Calculated properties

1. orthorhombic GaAl3As4 (space group Amm2), point defect Si_Ga, 1 in every 8 substituted: r²SCAN calculated max. energy gap near EF 1.405 eV, calculated ε(lowest unoccupied) − ε(highest occupied) 0.000 eV [experiment: undoped Ga0.25Al0.75As (alloy, F-43m): band gap = 2.0 eV (300 K, indirect, Schottky barrier photoresponse)]
2. trigonal La2Y2Lu2O9 (space group P3m1), neutral point defect Lu_La (site 2 of 2), 45-atom supercell: GGA-PBE calculated max. energy gap near EF 3.778 eV, calculated ε(lowest unoccupied) − ε(highest occupied) 3.778 eV
3. trigonal Y3ScO6 (space group P3m1), point defect N_O (next to 4 Y), 1 in every 18 substituted: HSEsol calculated max. energy gap near EF 2.737 eV, calculated ε(lowest unoccupied) − ε(highest occupied) 1.928 eV, total magnetic moment per cell 1 μB, maximum local spin moment 0.517 μB
4. orthorhombic SnSi3O8 (space group Cmmm), point defect N_O (next to 2 Si and 1 Sn), dopant: N, 12.5%: LDA calculated max. energy gap near EF 3.017 eV, calculated ε(lowest unoccupied) − ε(highest occupied) 0.062 eV